compound  space group  system  functional  remark  result
Cu  Fm-3m  free-standing 0.62 nm thick (111) film, 3 atomic layers, with 9 Cl atoms/nm² adsorbed in an ordered layer on the top face, 300 K, current along [10-1]  DFT-r2SCAN  not checked against measurements; the adsorbed atoms are so close that they probably repel and overlap  ballistic conductance per unit width at E − EF = -0.2 eV 7.23 G₀/nm; ballistic conductance per unit width at E − EF = -0.1 eV 7.23 G₀/nm; ballistic conductance per unit width at E − EF = +0.1 eV 7.66 G₀/nm; ballistic conductance per unit width at E − EF = +0.2 eV 8.14 G₀/nm
(111)-oriented Si surface capped with Cl atoms  -  reaction P(SiH3)3(g) + Cl* → P(SiH3)2* + SiH3Cl(g) (exchange with a surface group; the two bonds swap partners) at a surface Si atom, A_cell = 1.15 nm²  RPBE//r²SCAN+rVV10  not checked against measurements  forward barrier from the adsorbed state 4.31 eV; ΔETS (vs. separated reactants) 4.47 eV; backward activation energy from the adsorbed product complex 3.04 eV; overall ΔE‡ including the desorption step (greatest rise from any state to any that follows it) 4.47 eV
thermal ALD of NiAl on Al/Ni-terminated NiAl(110) from NiCl2, then AlCl3, then H2  -  doses: 10 Pa for 2 s then 100 Pa for 10 s then 100 Pa for 10 s, with 5 s purges  a mean-field microkinetic model on r²SCAN+rVV10//rev-vdW-DF2 (worse than guessing on published processes)  this model missed its lab check; growth from the precursor alone may be false; self-limited growth, off the film's composition  net number of Al atoms deposited per unit area per cycle at 300 °C 0.00 atoms/nm²; net number of Ni atoms deposited per unit area per cycle at 300 °C 3.1 atoms/nm²; net number of Al atoms deposited per unit area per cycle at 400 °C 0.00 atoms/nm²; net number of Ni atoms deposited per unit area per cycle at 400 °C 4.3 atoms/nm²
gaseous pentacarbonyliron (Fe(CO)5)  -  O atom (bonded to C; the lower in binding energy of 2 such; one of 3 alike), isolated molecule  HSE06 ΔSCF on r²SCAN+rVV10 geometries  -  O 1s XPS binding energy on the vacuum scale with single-line experimental calibration 539.87 eV; XPS chemical shift of O 1s vs. O bonded to 2 H in H2O(g) -0.03 eV
reaction dmpd* → CH3C(CH)CHC(CH2)CH3* + H* on Ru(10-15)  -  dmpd: 2,4-dimethylpentadienyl  harmonic transition-state theory on rev-vdW-DF2  this method missed its lab check on barriers  log10(k1/s⁻¹), forward step, T = 200 °C 6.3; log10(k1/s⁻¹), forward step, T = 300 °C 7.6; log10(k1/s⁻¹), forward step, T = 400 °C 8.5; base-10 logarithm of the per-site reverse rate constant in s⁻¹ at 300 °C and unit coverages 8.7
amorphous In-Zn oxide (In:Zn = 1:3)  -  In atom (with a share of the trapped electrons; neighbours O at 2.17, 2.22, 2.24 and 2.52 Å; nearest metal Zn at 2.82 Å; 1.39 Å from the defect) at an O vacancy (charge 0; the missing O was bonded to 2 In and 2 Zn; nearest metals In at 1.4 Å, Zn at 2.1 Å, In at 2.7 Å, Zn at 3.2 Å and Zn at 3.3 Å)  HSE06 ΔSCF on r²SCAN geometries  not checked against measurements; a learned potential made the glass; includes a lasting rearrangement of the glass  indium 3d core-level binding energy minus its mean value in the film without defects -0.30 eV
monoclinic HfO2  P21/c  interstitial Ta, charge +2, spin 1/2, about C1 symmetry, nucleus: O with 1 Ta at 2.12 Å and 4 Hf at 2.13 to 2.44 Å, 2.12 Å from the atom with the most spin  PBEsol on HSE06 geometries  -  isotropic part of the ¹⁷O hyperfine tensor -4.99 MHz; uniaxial hyperfine constant b of the oxygen-17 nucleus (A∥ = a + 2b) -2.73 MHz; spin-up minus spin-down electron count in the atom's Voronoi cell 0.027 electrons
non-crystalline In-Ga oxide of metal composition In:Ga = 3:1  -  O atom (bonded to 4 In; 3.09 Å from the defect) at an O vacancy holding two H (charge 0; as two H on metals; the missing O was bonded to 3 In; nearest metals In at 1.9 Å, In at 2.1 Å, In at 2.1 Å, In at 3.7 Å and In at 3.7 Å)  DFT-r2SCAN  not checked against measurements; a learned potential made the glass; with the core hole its sign may differ  initial-state O 1s binding energy relative to the average for oxygen in the defect-free film 0.03 eV; defect-induced initial-state shift in the O 1s binding energy of the same atom 0.24 eV
MoCl4(g) + 2 Si2H6(g) → MoSi2(s) + 2 SiCl2(g) + 6 H2(g)  -  -  CCSD(T) with measured sublimation enthalpies and rev-vdW-DF2's formation energy of the solid  -  enthalpy of reaction at 298 K -2.99 eV
amorphous SiO2 film surface with an areal OH density of 4.1/nm²  -  reaction Ru(tmm)(CO)3 → Ru(tmm)(CO)2* + CO (Ru(tmm)(CO)3 = tricarbonyl(trimethylenemethane)ruthenium) at a full inhibitor layer of (3-aminopropyl)triethoxysilane (bound by APTES + H* → SiC7H18NO2* + C2H6O; 1.4 per nm²), less one molecule per cell,, in-plane cell area 1.45 nm²  HSE06-D3(BJ)//r²SCAN+rVV10  not checked against measurements; one patch of a glass that a learned potential made; the slab has a lower form  saddle-point energy relative to the isolated reactants 1.04 eV; activation energy Ea referenced to the adsorbed state 1.92 eV; shift of the transition-state energy by the inhibitor, inhibited less uninhibited surface, each at its best site 0.10 eV; adsorbed-product state energy with respect to the isolated reactants 0.69 eV; reaction energy to the fully separated products, referenced to the separated reactants 1.06 eV
gas-phase reaction CrO2Cl2 + H2O → CrO2Cl(OH) + HCl  -  -  CCSD(T)//PBE0-D3(BJ)  not checked against measurements; the program warned about an electronic state; the barrier from the reactants' complex may be much higher  apparent enthalpy barrier of the single step at 298 K, relative to infinitely separated reactants 75.7 kJ/mol
zinc-blende AlAs  -  sodium-on-aluminum substitution, Δμi = 0 for all elements, relative to the elemental phases  r²SCAN with HSE06 band edges + a polaron self-interaction correction  not checked against measurements  formation energy for EF in the middle of the band gap 2.48 eV; equilibrium charge state for a mid-gap Fermi level -1 e
orthorhombic HfSi  Pnma, No. 62  chlorine interstitial  r²SCAN + defect scattering theory  not checked against measurements; only the initial slope, as a whole at.% may add far less; spin-orbit coupling would change it  direction-averaged residual resistivity per atomic percent in the dilute limit 60.7 μΩ cm per at.%; a-axis residual resistivity per atomic percent in the dilute limit 63.4 μΩ cm per at.%; residual resistivity increase per at.% of defects along [010], dilute limit 58.6 μΩ cm per at.%; dilute-limit defect resistivity per at.% for current along c 60.1 μΩ cm per at.%
Cr adatom on free-standing 1H-MoS2 monolayer with a MoS_6 vacancy, one Mo removed with all six nearest S  -  -  RPBE on r²SCAN+rVV10 geometries  the same calculation in r2SCAN+rVV10 missed its lab check; the empty opening is metastable  E_ads at the most favorable site, referenced to the isolated atom, positive for binding 4.69 eV; energy of the lowest-energy site referenced to the adatom on the pristine sheet -3.85 eV
N on O's site in amorphous In2O3  -  at an O site originally bonded to In at 2.12 Å, In at 2.15 Å, In at 2.17 Å, In at 2.47 Å  HISS  a learned potential made the glass; not checked against measurements, and a related check on crystals missed; a single hole may be bound too weakly; one site in one model; includes a lasting rearrangement of the glass  U_eff -0.30 eV
wurtzite GaN alloyed with Ca and Si at 8.33% and 8.33% of the cation sites, respectively  -  no applied stress, one SQS realization with cell contents Ga40Ca4Si4N48  HSE06 on r²SCAN+rVV10 geometries  this method missed its lab check  calculated electronic band gap (counting any defect levels) 2.94 eV